TaMoS2Se2 in P3m1, neutral Mo-on-Se antisite (site 1 of 4), 36-atom cell, from the pure elements by r2SCAN+rVV10 -> defect formation energy 4.73 eV
ZrNbCAs in P-3m1, (11-20) surface, 6.7 Å film by DFT (PBEsol) (remark: doubtful: the differences between the cells may be largely numerical noise or rounding) -> vacuum work function 3.95 eV
CsKSiH6 in F-43m by DFT-LDA -> computed minimum direct band gap 2.182 eV
Ti4C2AsP in P-6m2 by r2SCAN+SOC -> mean atomic volume 12.9 Å³/atom
Co4Cu3 in R-3m by MEAM (force field) -> minimum optical phonon frequency ω_min at the Γ point (imaginary modes negative) 51.91 cm^-1
ordered SrNiSn0.5Si0.25Ge1.25 in Cm by HSE06 hybrid DFT (remark: doubtful: it includes the strain energy of another functional's geometry) -> formation energy -0.49 eV per atom
AuF2 in Cmce, sheet, 4 layers by rVV10 (remark: doubtful: the k-mesh, or the interpolation on it, may be too coarse) -> density of states within about 0.2 eV of the Fermi energy 0.478 states/eV per atom
Ca2ZnSn in P4/mmm, neutral calcium self-interstitial (Ca_i), 32 atoms per supercell by DFT (PBEsol) -> density of states within about 0.4 eV of the Fermi energy 0.485 states/eV per atom
A15 Nb3Al in Pm-3n, substitutional cadmium impurity at the niobium site (Cd_Nb), site fraction 1/24 by OFR2 (remark: doubtful: it includes the strain energy of another functional's geometry) -> substitution energy 0.38 eV
Ti2Co in I4/mmm by PBEsol+SOC -> computed energy band gap 0.00 eV; vs lab value: Ti2Co (Fd-3m): band gap = 0 eV (a metal, no gap)
Ti4AuC2Sb in P-6m2, neutral Au vacancy, 32-atom cell by r2SCAN meta-GGA -> density of states within about 0.4 eV of the Fermi energy 0.632 states/eV per atom
KVS2O8 in R-3, neutral oxygen self-interstitial (O_i), 36 atoms per supercell by HSE06 hybrid DFT (remark: doubtful) -> computed largest eigenvalue gap in the neighborhood of the Fermi level 1.197 eV
Ti2Ni2Zn3(10-11) in R-3m, 10.7-Å-thick slab by DFT-LDA (remark: doubtful: it includes the strain energy of another functional's geometry) -> specific surface energy 2.32 J/m2
La3Te2S(11-20) in P-3m1, 8.6-Å-thick slab by DFT (PBEsol) -> density of states within about 0.2 eV of the Fermi energy 0.693 states/eV per atom
MgCd3Zn2Te5S in Cm by HSE06 hybrid DFT -> volumetric mass density 5.183 g/cm³, mean nearest-neighbour distance 2.644 Å, a-axis lattice constant 23.07 Å, lattice constant b 4.427 Å, c-axis lattice parameter 7.294 Å, interaxial angle β in the conventional cell 90.08 degrees
ordered In0.8Al0.2P0.2Sb0.8 in Imm2 by HSE06 hybrid DFT -> mean atomic volume 31.6 Å³/atom
Ge2C in I-4m2, (100) surface, 7.0 Å film by optPBE-vdW -> density of states within about 0.2 eV of the Fermi energy 0.233 states/eV per atom
Ir3RhAl4(100) in I4/mmm, 10.6-Å-thick slab by SCAN+rVV10 (remark: doubtful) -> density of states within about 0.2 eV of the Fermi energy 0.292 states/eV per atom
CaCuAuSiSe4 in C2 by DFT (PBEsol) -> formation energy -0.63 eV per atom
SrNi6P2 in P4/mmm by r2SCAN meta-GGA -> density of states within about 0.4 eV of the Fermi energy 0.973 states/eV per atom, spin polarization ratio near the Fermi energy -28.69 %, maximum spin magnetic moment on a single atom 0.783 μB
rock salt InAs in Fm-3m, substitutional germanium impurity at the indium site (Ge_In), site fraction 1/16 by SOGGA -> density of states within about 0.4 eV of the Fermi energy 0.531 states/eV per atom
HfCo6Zn5, (010) slab, ~12 Å slab cut parallel to {110} of the cubic parent structure, with In occupying the outermost Zn sites by DFT (PBEsol) -> mean nearest-neighbour distance 2.470 Å, vertical distance between the top and bottom atoms 11.44 Å, nearest-neighbor distance between a substituted site and the rest of the film 2.536 Å
Hf3Ta2NbC6 in P-1 by OFR2 -> density of states within about 0.4 eV of the Fermi energy 0.278 states/eV per atom
Ru4AuAl5(110) in P4/mmm, 8.6-Å-thick slab by MS-B86bl -> density of states within about 0.2 eV of the Fermi energy 0.611 states/eV per atom
Ti3VRu2Si4 in Amm2 by DFT (PBEsol) (remark: doubtful: the cell and its end members may not have kept one structure) -> energy of mixing ΔE_mix (reference states: Ti2RuSi2 and V2RuSi2, both in space group P4/mbm) 4.265 meV/atom
h-BN, ultrathin sheet, layer number N = 1 by rev-vdW-DF2 -> E_vac − E_VBM 5.97 eV
Mg8N4H3F in R-3m by r2SCAN meta-GGA (remark: doubtful) -> harmonic mean of the directional hole effective masses 0.991 m₀
Cs2BaCdHgS4 in Cm by AM05 (remark: doubtful: it includes the strain energy of another functional's geometry) -> energy of mixing ΔE_mix (reference states: Cs2BaCd2S4 and Cs2BaHg2S4, both in space group C2/m) -0.550 meV/atom
BeCdSe2 in Pna21, substitutional antimony impurity at the selenium site (Sb_Se) (site 1 of 2), site fraction 1/16 by PET-OMat-S (machine-learned potential) -> substitution energy 2.39 eV
MoPt2Ag in P4/mmm, neutral vacant silver site (Va_Ag), 32 atoms per supercell by HSE06 hybrid DFT -> density of states within about 0.4 eV of the Fermi energy 0.496 states/eV per atom
Y2CoNiB2N2 in P-4m2, neutral cobalt antisite on the nitrogen site (Co_N), 32 atoms per supercell by HSE06 hybrid DFT -> density of states within about 0.4 eV of the Fermi energy 0.253 states/eV per atom
MgZrRhZn(110) in F-43m, 9.1-Å-thick slab by WC -> vacuum work function 3.83 eV